First-principles data

* ordered SnS0.5Se0.25Te0.25 (space group C2/m), +1% equibiaxial strain in (100): r2SCAN E(ε) − E(0) 1.193 meV per atom, ⟨σ∥⟩ (tension positive) 0.727 GPa
* ordered Hf0.5Zr0.5Se2, two-dimensional (2D) nanosheet, uniaxially strained in-plane by +2.4%, normal to a shortest lattice vector: MACE-MPA-0+D3(BJ) (machine-learned potential) E(ε) − E(0) 4.665 meV per atom, in-plane uniaxial stress (+ tensile, − compressive) 1.487 N/m